First-principles data

DFT-r2SCAN gives Sr2MnO3Cl (P4/nmm, #129) a density of states within about 0.4 eV of the Fermi level of 0.164 states/eV per atom, a spin polarisation near the Fermi level of 100 % and a largest spin moment on one atom of 3.428 μB.

SG4 predicts that Pd8AuSn2(001) (Immm, #71) (17.9 Å film) (remark: doubtful: it includes the strain energy of another functional's geometry) has a surface energy of 1.69 J/m2.

DFT-HSE06 gives N incorporated on the O sublattice (N_O) (6-fold site) in Ac2O3 (P-3m1, #164) (1 in 27) a substitution energy of 5.28 eV.

r²SCAN+rVV10 gives Mn2Pd3 (I4/mmm, #139) (remark: not the ground state) an energy of formation of -0.44 eV/atom.

HLE16 gives orthorhombic perovskite SmScO3(100) (8.6 Å film) a largest spin moment on one atom of 5.632 μB.

r²SCAN+D3(BJ) predicts that a neutral Ga vacancy defect (Vac_Ga) (site 5 of 5) in Ga5Al2As6Sb (R3m, #160) (42-atom cell) has a theoretical gap between filled and empty levels of 0.000 eV.

DFT-PBEsol gives the (110) surface of Ru2GeSn (P4/mmm) (4.4 Å film) a work function of 4.75 eV.

MS2 gives a nanosheet of LiSnBr3 (Cmc21, #36) (1 layer) an electron affinity of 3.50 eV.